Computed values

formula & space group & method & remark & ΔE$_f$ [eV per atom] \\
\hline
Ti$_2$Fe$_7$ & Fmmm, no. 69 & r2SCAN & doubtful & -0.10 \\